Simulation summary

[r²SCAN] Zr3B4S [P-6m2]: atomic volume = 12.0 Å^3/atom